Computed values

When an N atom (bonded to 2 C and Zr; accepting an H bond from O) of intact adsorbed ZrCp(NMe2)3 on a-InGaZnO$_{4}$ with OH coverage of 6.9 nm⁻² (coverage 0.86 per nm²) is calculated with r²SCAN ΔSCF on r²SCAN+rVV10 geometries (remark: not checked against measurements; one small patch, and a learned potential made the glass; the surface is metastable, as it has a lower form; at best metastable, as a reacted form is lower), the N 1s BE shift vs. N bonded to 2 C and Zr in ZrCp(NMe2)3(g) is 0.01 eV, the initial-state part of the N 1s shift (relative to N bonded to 2 C and Zr in gaseous ZrCp(NMe2)3) is 1.19 eV and the final-state (screening) part of the N 1s shift (relative to N bonded to 2 C and Zr in gaseous ZrCp(NMe2)3) is -1.18 eV.

We ran HSE06 ΔSCF on r²SCAN+rVV10 geometries on an N atom (in C8H25N4Zr; bonded to 2 C and Zr; one of 2 alike) of reacted Zr(NMe2)4 (turned into C8H25N4Zr (with H from the slab, on Hf and O)) on amorphous HfO2 with 6.7 OH per nm² (coverage 0.84 per nm²) (remark: not checked against measurements; one small patch, and a learned potential made the glass; other products may be lower) and found that its N 1s CLS (reference: N coordinated to 2 C and 1 Zr in a free Zr(NMe2)4 molecule) is -0.39 eV.

When antisite silicon on the nitrogen sublattice next to a vacant nitrogen site (SiN–VN) in beta-Si$_{3}$N$_{4}$ (space group P6$_{3}$/m, No. 176) (charge -2, on the N site with 3 Si at 1.73 to 1.74 Å, atom: N with 3 Si at 1.66 to 1.82 Å, 2.8 Å from the defect) is calculated with r²SCAN ΔSCF (remark: such values missed their lab check), the N 1s binding energy shift with respect to the corresponding site in the pristine bulk is -2.09 eV, the ΔE$_{B}$(N 1s) relative to the perfect-crystal N site average is -1.99 eV, the initial-state term of ΔE$_{B}$(N 1s) (defective minus perfect crystal, same site) is -1.82 eV and the screening contribution to the N 1s binding-energy shift with respect to the corresponding site in the pristine crystal is -0.27 eV.

When germanium at the nitrogen position (GeN) in wurtzite GaN (space group P6$_{3}$mc, No. 186) (charge -1, atom: N with 4 Ga at 1.91 to 1.97 Å, 3.3 Å from the defect) is calculated with HSE06 ΔSCF on r²SCAN geometries (remark: such values missed their lab check), the ΔE$_{B}$(N 1s) relative to the perfect crystal is -0.59 eV.